Calculated properties

| crystal | space group | method | ρλ along the worst axis [×10⁻¹⁶ Ω m²] | spin polarization of the current [%] |
|---|---|---|---|---|
| AlMn₈V₃ | #156 | r2SCAN | 42.8 | 48 |